DFT results

## SrIr$_{2}$Si$_{2}$ (I4/mmm)
r²SCAN results
density: 9.84 g/cm³
energy relative to competing phases: -124 meV atom⁻¹
cohesive energy of the solid: 6.03 eV atom⁻¹
D(E$_{F}$): 0.24 per eV per atom

## CdSO4 (I-4)
r²SCAN results
density: 3.95 g/cm³
cohesive energy of the solid: 4.02 eV atom⁻¹
experiment: CdSO4 (Pmn21): density = 4.691 g/cm³ (given as specific gravity)